Simulation summary

Calculations on tetragonal SnSbTe2 (space group P4/mmm, no. 123) with r2SCAN+rVV10 yield a cell volume per atom of 31 Å3/atom.